{"compound": "C6H6ClCuNO3", "space_group": "P-1", "method": "r²SCAN+rVV10", "energy separation to the next valence band of the same spin [eV]": 0.21}
{"compound": "Ag6Se2S", "space_group": "C2/c", "method": "r2SCAN", "electron effective mass [mₑ]": 0.33}
{"compound": "Ba2CaPt4Zn3", "space_group": "P-4m2", "method": "r2SCAN", "stiffness coefficient c11 [GPa]": 94.8, "stiffness coefficient c12 [GPa]": 39.5, "stiffness coefficient c13 [GPa]": 67.7, "stiffness coefficient c33 [GPa]": 107, "stiffness coefficient c44 [GPa]": 21.2, "stiffness coefficient c66 [GPa]": 6.2}
{"compound": "Ca2RhIr4B4", "space_group": "Fmmm", "method": "r2SCAN", "volume-normalized absorption cross section of a small nanosphere in water (400–700 nm) [μm²/μm³]": 16, "volume-normalized absorption cross section of a small nanosphere in water (700–1350 nm) [μm²/μm³]": 4.9}
{"compound": "SrCu2GaF8", "space_group": "P-1", "method": "r2SCAN", "G [GPa]": 17.7, "elastic modulus [GPa]": 47.1, "Poisson's ratio": 0.33, "mass density [g/cc]": 4.53, "bulk modulus (K) [GPa]": 41.5, "universal anisotropic index": 4.6}
{"compound": "K4PoSe", "space_group": "P4/mmm", "method": "r²SCAN with spin–orbit coupling", "spin splitting of the valence band [meV]": 0.00, "VB spin-splitting coefficient α [eV Å]": 0.00, "energy separation of the spin-split conduction bands [meV]": 0.00, "linear spin-splitting coefficient of the conduction band [eV Å]": 0.00}
{"compound": "Rb3CaV2O8", "space_group": "C2/m", "method": "HSE06", "calculated Eg^dir [eV]": 2.30}
{"compound": "Ca2(O2)F5", "space_group": "Cmmm", "method": "r2SCAN", "density of states effective mass for electrons [mₑ]": 9.1, "CB effective density of states at 300 K [cm⁻³]": 6.9e+20, "ΔE from CBM to opposite-spin CBM [eV]": 0.97, "hole eff. mass [mₑ]": 12, "mh* (DOS) [mₑ]": 14, "valence-band effective DOS at 300 K [cm⁻³]": 1.3e+21}